First-principles data

[LAK on r2SCAN geometries] low-density a-InGaZnO4 (ρ = 4.75 g/cm³), Zn atom (bonded to 4 O at 1.86 to 2.08 Å), defect-free, quenched sample 6 (remark: such values missed their lab check; a learned potential made the glass): ⁶⁷Zn NMR quadrupolar coupling parameter C_Q = -23.9 MHz
[rev-vdW-DF2] Sb_2 cluster on α-cristobalite SiO2(101) with 4.9 single silanols per nm², lowest form found, unreacted with the surface (remark: the same calculation in r2SCAN+rVV10 missed its lab check): energy gain per atom on clustering of isolated adatoms (positive if clustering is favorable) = 1.65 eV, detachment energy of one atom to an isolated adatom = 3.30 eV, Eb = (E_slab + n E_atom − E_cluster/slab)/n = 1.84 eV